r2SCAN+U run on Li2CoGaO4 (P6_3mc) finished: atomic volume = 9 A^3/atom
DFT-PBEsol run on NaSrAu2P2 (P-3m1) finished: D_calc = 7.26 g/cm^3, density of states at the Fermi energy = 0.17 per eV per atom
DFT-HSE06 run on GeSO4 (Pnma) finished: atomic volume = 17 A^3/atom
DFT-PBEsol run on B2 RuAl (Pm-3m) finished: ρel-ph (T = 300 K, lowest-resistivity direction) = 6.59 uOhm cm, electrical resistivity anisotropy ratio (max/min) = 1.00, resistivity of a square wire of width 8 nm at 300 K = 11.5 uOhm cm
r2SCAN+rVV10 run on Rb2Hg3Se4 (Cm) finished: atomic volume = 30 A^3/atom
r2SCAN+rVV10 run on MgBe2Cl6 (C2/m) finished: atomic volume = 21 A^3/atom
DFT-PBE run on Ca6Tl5F2 (I4/mmm) finished: atomic volume = 26 A^3/atom
DFT-r2SCAN run on KGeF3 (Pnma) finished: atomic volume = 18 A^3/atom